DFT results

With r²SCAN, we obtain for vacancy-mediated Ga diffusion in vanadium mononitride in #187 (on N's site, paired with a vacancy of N) (remark: not checked against measurements; a structure wasn't relaxed in its final electronic state) a solute–vacancy binding energy (positive = attractive) of 0.56 eV.